Q: What does hybrid DFT (HSE06) give for the (F(O) + V(O)) complex in monoclinic zirconia (charge 0, spin 1/2, on the O site with 4 Zr at a mean 2.21 Å and the O site with 3 Zr at a mean 2.09 Å, about C1 symmetry, nucleus: Zr with 6 O at 2.09 to 2.26 Å, 3.34 Å from the atom with the most spin) (remark: not checked against measurements)?
A: The ⁹¹Zr quadrupole coupling constant CQ is -37.6 MHz and the η_EFG is 0.74.